crystal	space group	case	theory	remark	result
monoclinic Pb3Lu5Ge	C2/m, #12	-	r2SCAN	-	bulk modulus 66 GPa
orthorhombic KNbO3 (potassium metaniobate)	Amm2, #38	-	HSE06	-	calculated direct band gap 4.24 eV
sulvanite-type copper tantalum telluride	-	-	HSE06	-	volume 27.4 Å^3/atom
hexagonal MoTi2Si2N6	P6_3/mmc, #194	-	r2SCAN	the magnetic order is undecided	magnetic moment per atom 0.12 μ_B/atom
monoclinic Bi4As4O11S	Pc, #7	-	DD-RSH-CAM with spin-orbit coupling	-	calculated lowest direct band-to-band transition energy minus band gap in DD-RSH-CAM 0.18 eV
NiTe2O5	Pnma	temperature: 300	Boltzmann equation in r²SCAN+U	-	average frequency-normalised phonon broadening at 300 K at the r2SCAN+U level 3.0 %; r2SCAN+U coherence fraction κ_C/(κ_P + κ_C) at 300 K 24 %
orthorhombic Rh2LaNaO6(100) slab	Pmn2_1, #31	-	r2SCAN	-	surface energy γ 1.23 J m-2
FeCoBe3Si	C2	-	a learned potential, on a structure that the potential relaxed and DFT didn't	-	equilibrium volume V_0 from ML force field relaxation only (no DFT relaxation) 9.18 Å^3/atom; ΔE_f with both energy and relaxation from an ML potential instead of DFT -0.249 eV/atom; MLIP energy above competing phases (MLIP-relaxed structure, no DFT relaxation) 87 meV atom⁻¹
orthorhombic B3ON2F	P2_12_12_1, #19	-	the Bethe-Salpeter equation (on r²SCAN's bands)	-	BSE binding energy of the lowest singlet exciton 1.315 eV; exciton singlet–triplet splitting 162.1 meV; oscillator strength of the first bright exciton along its strongest polarization direction 21.8 per nm³; first bright exciton's total oscillator strength 7.26 per nm³; E(first non-dark singlet) − E(S_1) 0.000 meV; energy offset ΔE of the lowest optically bright exciton from the lowest singlet state 194 meV
orthorhombic WCa3N3	Cmcm, #63	-	r2SCAN	the magnetic order is undecided	magnetic moment per atom 0.07 μ_B/atom
PF3	Pnma	-	r²SCAN+rVV10	-	shear modulus μ 3 GPa; Young's modulus (Y) 9 GPa
Be2TeSe	P-4m2	-	HSE06	-	heat of formation -0.68 eV/atom